DFT results

Compound; System; Method; Remark; Result
a-InGaZnO (In:Ga:Zn = 1:4:1); "Ga atom (bonded to 5 O; 3.43 Å from the defect) at an O vacancy holding one H (charge +1; as H on metal; the missing O was bonded to 1 In and 3 Ga; nearest metals Ga at 1.9 Å, Ga at 2.1 Å, Ga at 2.5 Å, In at 2.5 Å and Ga at 3.2 Å)"; LAK on r2SCAN geometries; "such values missed their lab check; a learned potential made the glass; the sign means little, as η is near 1"; nuclear quadrupole coupling constant C_Q of ⁷¹Ga 12.2 MHz
reaction MoH2(EtCp)2* → MoH2(EtCp)* + (EtCp)* on Mo(110) precovered with 9.1 CO per nm²; in-plane cell area 1.75 nm²; harmonic transition-state theory on r2SCAN+rVV10//rev-vdW-DF2; "the same calculation in rev-vdW-DF2 missed its lab check on clean surfaces' barriers; an adsorbate's ring lies on the surface, and has nearly left its metal; an adsorbed state may be short-lived; the barrier may be far too high, as the path may not begin at the reactant's lowest pose; the barrier may be far too high, as the top wasn't joined to the reactant; no saddle, as the path falls straight to the products; may be too fast, as any rise to the separated fragments isn't counted"; "log10 of the rate constant of the forward reaction in s⁻¹ at 200 °C 0.2; log10 of the rate constant of the forward reaction in s⁻¹ at 300 °C 2.3; log10 of the rate constant of the forward reaction in s⁻¹ at 400 °C 3.8"